cerium-doped {Tb₇Lu₅}[Sc₆Mg₂](Al₁₀Si₂)O₄₈ garnet | PBEsol | a_host 12.196 Å